Calculated properties

[GFN1-xTB (tight binding)] In3AlGa2P3As3 (space group Cm): bulk elastic modulus = 63 GPa
[PBEsol] NiPd, slab model of the (110) surface, approx. thickness: 8 Å, orientation: {100} (parent cubic basis), substitution: Cu for outermost Ni: computed band gap E_g = 0.00 eV
[PBE+D4] ordered In0.5Ga0.5Bi (space group P-4m2), (001) surface plane, film 9.5 angstroms in thickness (remark: doubtful: it includes the strain energy of another functional's geometry): surface energy γ = 0.48 J/m²
[PBEsol] Ta2VC3 (space group Immm), (010) surface plane, film 10.9 angstroms in thickness: surface energy γ = 1.70 J/m²
[PBE0@PBE] Cd2ZnSeTe2 (space group Imm2): computed minimum vertical band gap = 2.005 eV
[LDA] rutile tin(IV) oxide (space group P42/mnm), (100) surface plane, film 4.8 angstroms in thickness: electron affinity = 6.38 eV [experiment: SnO2 (P42/mnm): electron affinity 4.8 eV]
[PET-OMAD-S (machine-learned potential)] ordered SbSn0.75Ge1.25 (space group P2) (remark: doubtful: the cell and its end members may not have kept one structure): SbSn2–SbGe2 mixing energy (P2 endmembers as reference) = 15.33 meV per atom
[r2SCAN+D3(BJ)] diantimony triselenide (space group Pnma), isolated sheet, 3-layer: electron affinity = 4.18 eV [experiment: Sb2Se3 (Pnma): electron affinity 4.15 eV]
[PBEsol] Cs2FI (space group P4/mbm): heat of formation = -2.13 eV per atom
[PBEsol] SrCdSbF (space group P4/nmm), (100) surface plane, film 4.4 angstroms in thickness: IP = 3.65 eV
[r2SCAN] Ta2NbSb (space group Ama2): average distance between Ta and its 14 nearest neighbours = 3.065 angstrom
[PBE] InAlAsSb (space group R3m) (remark: doubtful): density of states within about 0.2 eV of the Fermi energy = 0.046 states/eV per atom
[PBEsol] In2Ga2P3Sb (space group Amm2), Si substituting for P (site 1 of 2), 16.7% Si: a-axis lattice constant = 4.130 angstrom, b = 8.046 angstrom, lattice parameter c = 11.95 angstrom, mean dopant–neighbour distance over the 4 closest atoms = 2.502 angstrom, change in average atomic volume = 0.268 %
[PW91] Ru3Ag (space group P4/mmm), (110) surface plane, film 7.6 angstroms in thickness: electron work function = 4.75 eV
[PBEsol+D3] In5GaTe3Se3 (space group Cm): computed band gap E_g = 0.27 eV
[r2SCAN] CaCu2O3 (space group Pmmn) (remark: doubtful: it includes the strain energy of another functional's geometry): heat of formation = -1.56 eV per atom